Computed values

We ran r2SCAN meta-GGA on CoAu2CuSn4 (P2/m) and found that its cell length a is 5.300 angstrom, its lattice parameter b is 4.179 angstrom and its cell parameter along the c axis is 7.180 angstrom.